[r²SCAN] W substituting for Al at the Σ3 (111)[1-10] symmetric tilt grain boundary in NiAl with the CsCl structure, A = 0.57 nm² per solute (remark: not checked against measurements): segregation energy from a substitutional site in bulk NiAl (negative if bound) (most stable site) = -0.71 eV